According to LAK on r2SCAN geometries, a Zn atom (bonded to 4 O at 1.91 to 2.13 Å) in amorphous InGaZnO$_{4}$ quenched at 3 K/ps (quenched, defect-free, sample ID 8) (remark: such values missed their lab check; a learned potential made the glass) has a quadrupole coupling C_Q of ⁶⁷Zn of -27.1 MHz.